First-principles data

r²SCAN+D3(BJ)-ATM predicts that H4MgCdO4 (P1) has a volume of 8.8 Å³ per atom.
PBEsol predicts that Al2C (P63/mmc) has a density of states within about 0.2 eV of the Fermi level of 0.063 states/eV per atom.
HSE06 predicts that tetragonal ScZr4 (I4/m) has a volume of 23.5 Å³ per atom.
HSE06 predicts that D03 Fe3Ga (Fm-3m) (at 6 GPa) has a lowest optical phonon at the zone centre (negative if imaginary) of 193.9 cm⁻¹.
PBEsol predicts that monoclinic SiC3O8 (C2) has a formation energy of -1.42 eV per atom.
HSE06 gives tetragonal B2NP (P-4m2) a theoretical smallest direct gap of 1.438 eV.
LDA gives VNi3 (I4/mmm) (on the lattice of TaNi3) a net magnetic moment of 0.00 μB per atom.
LDA predicts that rhombohedral ordered Si0.5Ge0.5 (R3m) has a theoretical smallest direct gap of 0.740 eV.